Simulation summary

one Ag atom on free-standing graphene with a single C vacancy, at 6% biaxial tension, where it lands, in a periodic sheet of 71 atoms | r2SCAN+rVV10 | φ on the metal-atom side 4.47 eV
NiSi (space group Pnma), free-standing 1.26 nm diameter [001] nanowire, 58 atoms per repeat, as Ni29Si29 | RPBE on rescaled r2SCAN geometries (remark: this method missed its lab check on elements' work functions; partly reconstructed from the ideal cut) | work function 4.44 eV
platinum (space group Fm-3m), isolated 1.11 nm thick (110) slab, 8 monolayers | r2SCAN on rescaled PBEsol geometries (remark: this method missed its lab check on elements' work functions) | work function 5.29 eV
Mg grown pseudomorphically on the clean (100) surface of cubic TaN, 3 atomic layers | r2SCAN+rVV10 (remark: a soft, vacancy-free slab, unlike the real crystal; the slab's layers can slide, which moves energies by 0.2 eV) | work function 3.78 eV | nearest-neighbor distance from the first layer to substrate N 2.17 Å | absolute Hirshfeld spin moment per atom of the top layer 0.00 Bohr magnetons
pseudomorphic Ni on clean TaC(100), 1 ML coverage | r2SCAN+rVV10 | work function 4.23 eV | nearest-neighbor distance from the first layer to substrate C 1.79 Å | atoms-in-molecules (AIM) charge per atom of the first layer -0.07 e | absolute Hirshfeld spin moment per atom of the top layer 0.35 Bohr magnetons | top-layer d-band center, ε_d − E_F -1.32 eV
surface-bound CH3 on the (111) facet of molybdenum, lateral cell area: 1.2 nm² | rev-vdW-DF2 | WF at 0.8 per nm² 4.12 eV | average Bader charge per adsorbate at a coverage of 0.8 nm⁻² -0.52 e | WF at 3.3 per nm² 3.72 eV | average Bader charge per adsorbate at a coverage of 3.3 nm⁻² -0.54 e | WF at 5.8 per nm² 3.67 eV | average Bader charge per adsorbate at a coverage of 5.8 nm⁻² -0.52 e
bare TiN(100), full inhibitor layer of chlorotrimethylsilane (bound by SiMe3Cl → SiC3H9* + Cl*), 1.78 nm² cell, 2.2 molecules per nm² | r2SCAN+rVV10 (remark: its electronic state is in doubt) | work function 4.51 eV
an adlayer of acac on Ni-terminated δ-Ni2Si(100) (axes b < a < c), 1.57 nm² cell, acac: acetylacetonate | rev-vdW-DF2 | WF at 0.6 per nm² 4.64 eV | average Bader charge per adsorbate at a coverage of 0.6 nm⁻² -1.06 e | WF at 1.3 per nm² 4.26 eV | average Bader charge per adsorbate at a coverage of 1.3 nm⁻² -1.05 e | WF at 1.9 per nm² 4.07 eV | average Bader charge per adsorbate at a coverage of 1.9 nm⁻² -1.07 e
single-atom Co on a suspended graphene sheet with a 4O-substituted divacancy rim, adsorbed state, 70-atom supercell of the sheet | r2SCAN+rVV10 | φ on the metal-atom side 4.12 eV
initially bare RuAl(110), after adsorbing 8.0 F per nm², 1.00 nm² cell | RPBE//r2SCAN+rVV10 (remark: a rebuilt layer, which a real surface needn't reach; r2SCAN+rVV10 missed its lab check on level shifts; r2SCAN+rVV10's magnetism here may be an artefact) | work function 4.26 eV | work-function difference, modified minus unmodified surface -0.33 eV
rhodium aluminide (space group Pm-3m), isolated 0.42 nm thick (110) slab, 2 monolayers | r2SCAN meta-GGA (remark: this method missed its lab check on elements' work functions) | work function 4.83 eV
columbium (space group Im-3m), isolated [100] nanowire with a diameter of 1.32 nm, made, 25 atoms/cell | PBEsol on rescaled r2SCAN geometries (remark: this method missed its lab check on elements' work functions) | work function 4.04 eV